First-principles data

Compound  Space group  Case  Theory  Remark  Result
VSi2  P6222  free-standing 0.74 nm thick (10-10) film, 11 atomic layers, both faces Si-terminated and cut 0.64 Å above the next Si layer, 300 K, current along [1-210]  RPBE on rescaled r2SCAN geometries  not checked against measurements  ballistic conductance per width G/W at -0.2 eV relative to the Fermi level 3.68 G₀/nm; ballistic conductance per width G/W at -0.1 eV relative to the Fermi level 3.25 G₀/nm; ballistic conductance per width G/W at +0.1 eV relative to the Fermi level 2.80 G₀/nm; ballistic conductance per width G/W at +0.2 eV relative to the Fermi level 3.62 G₀/nm
Ta  Im-3m  free-standing 1.87 nm thick (110) film, 8 atomic layers, 300 K, current along [001]  RPBE on rescaled r2SCAN geometries  not checked against measurements  ballistic conductance per width G/W at -0.2 eV relative to the Fermi level 41.6 G₀/nm; ballistic conductance per width G/W at -0.1 eV relative to the Fermi level 41.1 G₀/nm; ballistic conductance per width G/W at +0.1 eV relative to the Fermi level 37.3 G₀/nm; ballistic conductance per width G/W at +0.2 eV relative to the Fermi level 34.3 G₀/nm
cubic Pt  Fm-3m  freestanding 1.18 nm (100) film, thickness 6 ML, temperature 300 K, current direction [001]  DFT-PBEsol  not checked against measurements  ballistic conductance per width G/W at -0.2 eV relative to the Fermi level 28.5 G₀/nm; ballistic conductance per width G/W at -0.1 eV relative to the Fermi level 26.6 G₀/nm; ballistic conductance per width G/W at +0.1 eV relative to the Fermi level 20.7 G₀/nm; ballistic conductance per width G/W at +0.2 eV relative to the Fermi level 19.1 G₀/nm
cubic cobalt silicide (CoSi2)  Fm-3m  freestanding 0.61 nm (111) film, 6 atomic planes, both sides ending in Si 0.77 Å above the adjacent Co plane as cut, ordered H overlayer adsorbed on the upper side at 8.2 atoms nm⁻², current in the [10-1] direction at 300 K  DFT-r2SCAN  not checked against measurements  ballistic conductance per unit width 4.31 G₀/nm; conductance per unit cross-section in the ballistic limit 0.545 ×10¹⁵ S/m²; (G_bal/A)/(G_bal/A)_bulk 0.682; σ/σ_bulk (same constant τ) 0.732; G_bal/G_bal,clean along the same crystal direction 0.513
tetragonal molybdenum silicide (MoSi2)  I4/mmm  freestanding 0.78 nm (001) film, 6 atomic planes, both sides ending in Si 1.29 Å above the adjacent Mo plane as cut, ordered H overlayer adsorbed on the upper side at 9.7 atoms nm⁻², current in the [110] direction at 300 K  DFT-r2SCAN  not checked against measurements  ballistic conductance per unit width 5.77 G₀/nm; conductance per unit cross-section in the ballistic limit 0.572 ×10¹⁵ S/m²; (G_bal/A)/(G_bal/A)_bulk 5.08; σ/σ_bulk (same constant τ) 3.29
Os  P63/mmc  free-standing 0.69 nm thick (11-20) film, 5 atomic layers, 300 K, current along [1-100]  PBEsol + non-self-consistent spin-orbit coupling on rescaled r2SCAN geometries  not checked against measurements  ballistic conductance per unit width 6.06 G₀/nm; conductance per unit cross-section in the ballistic limit 0.688 ×10¹⁵ S/m²; (G_bal/A)/(G_bal/A)_bulk 0.630; σ/σ_bulk (same constant τ) 0.186
cubic Al  Fm-3m  freestanding 3.91 nm (111) film, thickness 17 ML, temperature 300 K, current direction [1-21]  RPBE on rescaled r2SCAN geometries  not checked against measurements  ballistic conductance per width G/W at -0.2 eV relative to the Fermi level 62.0 G₀/nm; ballistic conductance per width G/W at -0.1 eV relative to the Fermi level 62.4 G₀/nm; ballistic conductance per width G/W at +0.1 eV relative to the Fermi level 62.3 G₀/nm; ballistic conductance per width G/W at +0.2 eV relative to the Fermi level 62.4 G₀/nm
RhAl  Pm-3m  free-standing 0.21 nm thick (110) film, 1 atomic layer, 300 K, current along [1-10]  DFT-r2SCAN  not checked against measurements; magnetic here, unlike the bulk, perhaps spuriously  ballistic conductance per unit width 2.79 G₀/nm; conductance per unit cross-section in the ballistic limit 1.03 ×10¹⁵ S/m²; (G_bal/A)/(G_bal/A)_bulk 2.49; σ/σ_bulk (same constant τ) 2.95; majority-spin fraction of the ballistic conductance 63 %
cubic Ir  Fm-3m  freestanding 1.78 nm (111) film, 8 layers of atoms, upper face decorated with ordered fluorine adatoms (7.8 nm⁻²), J ∥ [10-1], T = 300 K  PBEsol on rescaled r2SCAN geometries  not checked against measurements  ballistic conductance per width G/W at -0.2 eV relative to the Fermi level 34.5 G₀/nm; ballistic conductance per width G/W at -0.1 eV relative to the Fermi level 33.6 G₀/nm; ballistic conductance per width G/W at +0.1 eV relative to the Fermi level 32.5 G₀/nm; ballistic conductance per width G/W at +0.2 eV relative to the Fermi level 33.1 G₀/nm
cubic W  Im-3m  freestanding 1.35 nm (110) film, thickness 6 ML, temperature 300 K, current direction [001]  PBEsol + non-self-consistent spin-orbit coupling on rescaled r2SCAN geometries  not checked against measurements  ballistic conductance per width G/W at -0.2 eV relative to the Fermi level 18.5 G₀/nm; ballistic conductance per width G/W at -0.1 eV relative to the Fermi level 18.4 G₀/nm; ballistic conductance per width G/W at +0.1 eV relative to the Fermi level 19.6 G₀/nm; ballistic conductance per width G/W at +0.2 eV relative to the Fermi level 21.0 G₀/nm
cubic Mo  Im-3m  freestanding 3 nm (111) film, thickness 33 ML, temperature 300 K, current direction [1-21]  RPBE on rescaled r2SCAN geometries  not checked against measurements  ballistic conductance per width G/W at -0.2 eV relative to the Fermi level 21.4 G₀/nm; ballistic conductance per width G/W at -0.1 eV relative to the Fermi level 19.7 G₀/nm; ballistic conductance per width G/W at +0.1 eV relative to the Fermi level 18.9 G₀/nm; ballistic conductance per width G/W at +0.2 eV relative to the Fermi level 21.4 G₀/nm
cubic nickel silicide (NiSi2)  Fm-3m  freestanding 1.24 nm (111) film, 12 atomic planes, both sides ending in Si 0.78 Å above the adjacent Ni plane as cut, ordered O overlayer adsorbed on the upper side at 8 atoms nm⁻², current in the [1-21] direction at 300 K  PBEsol on rescaled r2SCAN geometries  not checked against measurements  ballistic conductance per width G/W at -0.2 eV relative to the Fermi level 5.24 G₀/nm; ballistic conductance per width G/W at -0.1 eV relative to the Fermi level 6.41 G₀/nm; ballistic conductance per width G/W at +0.1 eV relative to the Fermi level 7.66 G₀/nm; ballistic conductance per width G/W at +0.2 eV relative to the Fermi level 7.56 G₀/nm
hexagonal Ru  P6_3/mmc  freestanding 0.21 nm (0001) film, 1 monolayer, 300 K, transport along [11-20]  PBEsol on rescaled r2SCAN geometries  not checked against measurements  ballistic conductance per unit width 10.3 G₀/nm; conductance per unit cross-section in the ballistic limit 3.77 ×10¹⁵ S/m²; (G_bal/A)/(G_bal/A)_bulk 2.56; σ/σ_bulk (same constant τ) 2.74; majority-spin fraction of the ballistic conductance 42 %
Nb  Im-3m  free-standing 0.7 nm thick (110) film, 3 atomic layers, 300 K, current along [001]  PBEsol on rescaled r2SCAN geometries  not checked against measurements  ballistic conductance per unit width 16.2 G₀/nm; conductance per unit cross-section in the ballistic limit 1.81 ×10¹⁵ S/m²; (G_bal/A)/(G_bal/A)_bulk 0.914; σ/σ_bulk (same constant τ) 0.894
Rh  Fm-3m  free-standing 1.32 nm thick (111) film, 6 atomic layers, 300 K, current along [1-21]  PBEsol + non-self-consistent spin-orbit coupling on rescaled r2SCAN geometries  not checked against measurements; functionals differ widely on its moments  ballistic conductance per unit width 31.2 G₀/nm; conductance per unit cross-section in the ballistic limit 1.84 ×10¹⁵ S/m²; (G_bal/A)/(G_bal/A)_bulk 0.810; σ/σ_bulk (same constant τ) 0.635
cubic cobalt silicide (CoSi)  P2_13  freestanding 1.24 nm (110) film, 24 atomic layers thick, Si termination on both surfaces, each cut 0.58 Å above the underlying Co/Si plane, T = 300 K, I ∥ [001]  RPBE on rescaled r2SCAN geometries  not checked against measurements; functionals differ widely on its moments  ballistic conductance per width G/W at -0.2 eV relative to the Fermi level 4.01 G₀/nm; ballistic conductance per width G/W at -0.1 eV relative to the Fermi level 4.48 G₀/nm; ballistic conductance per width G/W at +0.1 eV relative to the Fermi level 3.64 G₀/nm; ballistic conductance per width G/W at +0.2 eV relative to the Fermi level 3.76 G₀/nm
orthorhombic titanium silicide (TiSi2)  Fddd  freestanding 1.07 nm (001) film, a < b < c setting, 5 atomic layers thick, ordered H adlayer on the top surface at 5.1 atoms/nm², T = 300 K, transport along [1-10]  PBEsol on rescaled r2SCAN geometries  not checked against measurements  ballistic conductance per width G/W at -0.2 eV relative to the Fermi level 5.69 G₀/nm; ballistic conductance per width G/W at -0.1 eV relative to the Fermi level 4.97 G₀/nm; ballistic conductance per width G/W at +0.1 eV relative to the Fermi level 4.87 G₀/nm; ballistic conductance per width G/W at +0.2 eV relative to the Fermi level 6.26 G₀/nm
tetragonal niobium arsenide (NbAs)  I4_1md  freestanding 0.69 nm (100) film, thickness 4 ML, temperature 300 K, current direction [001]  DFT-r2SCAN  not checked against measurements; a slightly lower magnetic state may exist  ballistic conductance per unit width 1.99 G₀/nm; conductance per unit cross-section in the ballistic limit 0.222 ×10¹⁵ S/m²; (G_bal/A)/(G_bal/A)_bulk 10.7; σ/σ_bulk (same constant τ) 6.88
Mo3Al  Pm-3n  free-standing 0.43 nm thick (100) film, 3 atomic layers, both faces Al/Mo-terminated, 300 K, current along the more conductive in-plane <100> axis  DFT-r2SCAN  not checked against measurements; magnetic here, unlike the bulk, perhaps spuriously; functionals differ widely on its moments  ballistic conductance per unit width 3.76 G₀/nm; conductance per unit cross-section in the ballistic limit 0.673 ×10¹⁵ S/m²; (G_bal/A)/(G_bal/A)_bulk 1.17; σ/σ_bulk (same constant τ) 0.933; majority-spin fraction of the ballistic conductance 47 %
cubic Cu  Fm-3m  freestanding 1.07 nm (100) film, thickness 6 ML, temperature 300 K, current direction [011]  RPBE on rescaled r2SCAN geometries  not checked against measurements  ballistic conductance per width G/W at -0.2 eV relative to the Fermi level 14.9 G₀/nm; ballistic conductance per width G/W at -0.1 eV relative to the Fermi level 15.1 G₀/nm; ballistic conductance per width G/W at +0.1 eV relative to the Fermi level 15.8 G₀/nm; ballistic conductance per width G/W at +0.2 eV relative to the Fermi level 16.0 G₀/nm
tetragonal Ti-Al compound TiAl  P4/mmm  freestanding 0.42 nm (110) film, indices of the four-atom cell, 3 atomic layers, both faces Al-terminated, 300 K, current along [001]  DFT-r2SCAN  not checked against measurements  ballistic conductance per unit width 2.98 G₀/nm; conductance per unit cross-section in the ballistic limit 0.547 ×10¹⁵ S/m²; (G_bal/A)/(G_bal/A)_bulk 0.769; σ/σ_bulk (same constant τ) 0.673
IrAl  Pm-3m  free-standing 2.33 nm thick (110) film, 11 atomic layers, 300 K, current along [1-10]  RPBE on rescaled r2SCAN geometries  not checked against measurements  ballistic conductance per unit width 8.11 G₀/nm; conductance per unit cross-section in the ballistic limit 0.266 ×10¹⁵ S/m²; (G_bal/A)/(G_bal/A)_bulk 0.829; σ/σ_bulk (same constant τ) 0.664
cubic Al-Sc compound Al3Sc  Pm-3m  freestanding 0.94 nm (111) film, thickness 4 ML, temperature 300 K, current direction [10-1]  RPBE on rescaled r2SCAN geometries  not checked against measurements  ballistic conductance per unit width 6.11 G₀/nm; conductance per unit cross-section in the ballistic limit 0.495 ×10¹⁵ S/m²; (G_bal/A)/(G_bal/A)_bulk 0.882; σ/σ_bulk (same constant τ) 0.443
cubic Ni-Al compound NiAl  Pm-3m  freestanding 3.04 nm (110) film, 15 layers of atoms, upper face decorated with ordered fluorine adatoms (8.6 nm⁻²), J ∥ [1-10], T = 300 K  RPBE on rescaled r2SCAN geometries  not checked against measurements  ballistic conductance per unit width 33.0 G₀/nm; conductance per unit cross-section in the ballistic limit 0.827 ×10¹⁵ S/m²; (G_bal/A)/(G_bal/A)_bulk 0.830; σ/σ_bulk (same constant τ) 0.703; G_bal/G_bal,clean along the same crystal direction 0.935
cubic Ru-Al compound RuAl  Pm-3m  freestanding 0.78 nm (111) film, 9 atomic layers, Al-terminated on both sides, T = 300 K, transport along [1-21]  PBEsol + non-self-consistent spin-orbit coupling on rescaled r2SCAN geometries  not checked against measurements  ballistic conductance per width G/W at -0.2 eV relative to the Fermi level 7.41 G₀/nm; ballistic conductance per width G/W at -0.1 eV relative to the Fermi level 6.33 G₀/nm; ballistic conductance per width G/W at +0.1 eV relative to the Fermi level 5.23 G₀/nm; ballistic conductance per width G/W at +0.2 eV relative to the Fermi level 5.87 G₀/nm
hexagonal palladium silicide (Pd2Si)  P-62m  freestanding 0.56 nm (10-10) film, 7 atomic layers thick, terminated on each side by Pd 0.34 Å above the next Si plane before relaxation, current in the [1-210] direction at 300 K  DFT-r2SCAN  not checked against measurements  ballistic conductance per width G/W at -0.2 eV relative to the Fermi level 3.51 G₀/nm; ballistic conductance per width G/W at -0.1 eV relative to the Fermi level 3.04 G₀/nm; ballistic conductance per width G/W at +0.1 eV relative to the Fermi level 2.11 G₀/nm; ballistic conductance per width G/W at +0.2 eV relative to the Fermi level 2.07 G₀/nm
CoAl  Pm-3m  free-standing 2.99 nm thick (110) film, 15 atomic layers, 300 K, current along [1-10]  r2SCAN on rescaled PBEsol geometries  not checked against measurements  ballistic conductance per unit width 12.8 G₀/nm; conductance per unit cross-section in the ballistic limit 0.332 ×10¹⁵ S/m²; (G_bal/A)/(G_bal/A)_bulk 0.875; σ/σ_bulk (same constant τ) 0.720
hexagonal tantalum nitride (TaN)  P-6m2  freestanding 0.72 nm (0001) film, 5 atomic layers, Ta-terminated on both sides, T = 300 K, transport along [1-100]  DFT-r2SCAN  not checked against measurements; magnetic here, unlike the bulk, perhaps spuriously; functionals differ widely on its moments; another spin state competes  ballistic conductance per width G/W at -0.2 eV relative to the Fermi level 8.98 G₀/nm; ballistic conductance per width G/W at -0.1 eV relative to the Fermi level 7.20 G₀/nm; ballistic conductance per width G/W at +0.1 eV relative to the Fermi level 5.32 G₀/nm; ballistic conductance per width G/W at +0.2 eV relative to the Fermi level 4.80 G₀/nm
cubic Pt-Al compound PtAl  P2_13  freestanding 1.72 nm (110) film, 30 atomic layers thick, Al outermost and Al/Pt second on each side, 0.65 Å apart before relaxation, current in the [001] direction at 300 K  PBEsol on rescaled r2SCAN geometries  not checked against measurements  ballistic conductance per width G/W at -0.2 eV relative to the Fermi level 6.90 G₀/nm; ballistic conductance per width G/W at -0.1 eV relative to the Fermi level 6.99 G₀/nm; ballistic conductance per width G/W at +0.1 eV relative to the Fermi level 7.08 G₀/nm; ballistic conductance per width G/W at +0.2 eV relative to the Fermi level 6.36 G₀/nm
NiSi  Pnma  free-standing 0.77 nm thick (100) film, 12 atomic layers, both faces Si-terminated and cut 0.87 Å above the next Ni layer, with 5.4 F atoms/nm² adsorbed in an ordered layer on the top face, 300 K, current along [010]  PBEsol on rescaled r2SCAN geometries  not checked against measurements  ballistic conductance per unit width 5.88 G₀/nm; conductance per unit cross-section in the ballistic limit 0.595 ×10¹⁵ S/m²; (G_bal/A)/(G_bal/A)_bulk 1.03; σ/σ_bulk (same constant τ) 0.623; G_bal/G_bal,clean along the same crystal direction 0.901
hexagonal Co  P6_3/mmc  freestanding 0.43 nm (10-10) film, 4 atomic planes, top and bottom Co-terminated and truncated 0.71 Å above the next plane, [1-210] transport at 300 K  DFT-PBEsol  not checked against measurements  ballistic conductance per unit width 8.26 G₀/nm; conductance per unit cross-section in the ballistic limit 1.51 ×10¹⁵ S/m²; (G_bal/A)/(G_bal/A)_bulk 1.35; σ/σ_bulk (same constant τ) 1.34; majority-spin fraction of the ballistic conductance 39 %
cubic zirconium nitride (ZrN)  Fm-3m  freestanding 0.49 nm (110) film, thickness 3 ML, temperature 300 K, current direction [001]  RPBE on rescaled r2SCAN geometries  not checked against measurements  ballistic conductance per width G/W at -0.2 eV relative to the Fermi level 2.87 G₀/nm; ballistic conductance per width G/W at -0.1 eV relative to the Fermi level 3.22 G₀/nm; ballistic conductance per width G/W at +0.1 eV relative to the Fermi level 3.58 G₀/nm; ballistic conductance per width G/W at +0.2 eV relative to the Fermi level 3.76 G₀/nm